DFT results

With HSE06, we obtain for the Y5CuTe4 (110) surface in I4/m, #87 (6.7 Å thick layer) (remark: doubtful: it includes the strain energy of another functional's geometry) an E_surf of 0.55 J/m².